Computed values

Calculations on Co2Pt2Ni4SiGe3 (space group I4mm) with SOGGA (remark: doubtful: it includes the strain energy of another functional's geometry) yield a mixing energy relative to CoPtNi2Ge2 and CoPtNi2Si2 in the P4mm structure of 1.184 meV/atom.